{"compound": "Sr-W co-doped m-ZrO2 (P21/c), 3.12 cat% Sr and 3.12 cat% W", "system": "relaxed lattice parameters and positions (zero stress), one Zr30SrWO64 SQS, no configurational averaging", "method": "r2SCAN", "mean static permittivity (at fixed strain)": 21.1, "lowest principal static permittivity (at fixed strain)": 17.1, "middle principal static permittivity (at fixed strain)": 22.2, "highest principal static permittivity (at fixed strain)": 24.0}
{"compound": "the gas-phase reaction Fe(hfac)2 → Fe(hfac) + hfac", "system": "hfac: hexafluoroacetylacetonato", "method": "a collision-limit estimate on ωB97M(2)//PBE0-D3(BJ)", "remark": "not checked against measurements; a ground state's spin is unsure", "log10 of an upper bound on the high-pressure rate constant in s⁻¹ (200 °C)": -33.7, "log10 of an upper bound on the high-pressure rate constant in s⁻¹ (300 °C)": -24.0, "log10 of an upper bound on the high-pressure rate constant in s⁻¹ (400 °C)": -17.2}
{"compound": "single MoSe2 layer on BcB sites between two WSe2 layers on AbA sites", "system": "sites labeled bottom to top, uppercase for anions and lowercase for cations, strained to the same lattice parameter", "method": "LDA", "remark": "not checked against measurements; the LDA lacks long-range dispersion", "interlayer binding energy (per interface) [meV/Å²]": 12.89}
{"compound": "gas-phase reaction CH3CHNH → CH2CHNH + H", "method": "optB88-vdW//PBE0-D3(BJ)", "remark": "not checked against measurements", "reaction enthalpy at 298 K [kJ/mol]": 371.7}
{"compound": "clean TiN(100) surface", "system": "full inhibitor layer of hexamethyldisilazane (bound by SiMe3(NHSiMe3) → Si2C6H18N* + ½ H2), 1.7 molecules per nm² in a 1.78 nm² surface cell", "method": "r²SCAN+rVV10", "remark": "its electronic state is in doubt", "work function [eV]": 3.10}
{"compound": "the Σ59 (3 3 10)[1-10] symmetric tilt grain boundary in bcc W", "method": "r2SCAN", "radius of the largest interstitial hole, to the nearest nucleus [Å]": 2.28}
{"compound": "Si(100)-(2×1) surface with every surface dimer terminated by one Cl per atom", "system": "etch step Cl2(g) → Cl (near the surface, with no covalent bond to it) + Cl (on a further Si), with none of the surface's bonds parted (the first reaction of Cl2 near the Si-Ge back bond of (*Ge)SiCl3; once the site has reacted with 2 Cl2; Ge in place of two of the site's Si neighbours), in-plane supercell area: 1.18 nm2", "method": "transition-state theory on rev-vdW-DF2//r²SCAN+rVV10", "remark": "r2SCAN+rVV10 missed its lab check on barriers; a higher saddle may lie on the way; another bond may react more easily; includes the strain of a crowded layer", "log10 of the rate of crossing the barrier in s⁻¹ (from the gas at 1 Torr, per free site, 25 °C)": -14.1, "log10 of the rate of crossing the barrier in s⁻¹ (from the gas at 1 Torr, per free site, 250 °C)": -7.0, "log10 of the rate of crossing the barrier in s⁻¹ (from the gas at 1 Torr, per free site, 600 °C)": -3.1, "log10 of the rate constant of crossing the barrier in s⁻¹ (from the adsorbed state, 25 °C)": -7.3, "log10 of the rate constant of crossing the barrier in s⁻¹ (from the adsorbed state, 250 °C)": 0.8}
{"compound": "m-zirconium(IV) oxide", "system": "selenium on the oxygen site, most stable geometry for each charge state", "method": "HSE06", "remark": "the supercell may bias an open shell's anisotropy; not checked against measurements", "lowest principal value of the elastic dipole (positive if it expands the crystal) (charge -1, Fermi level at the valence band top) [eV]": 0.9, "middle principal value of the elastic dipole (positive if it expands the crystal) (charge -1, Fermi level at the valence band top) [eV]": 13.5, "highest principal value of the elastic dipole (positive if it expands the crystal) (charge -1, Fermi level at the valence band top) [eV]": 27.6}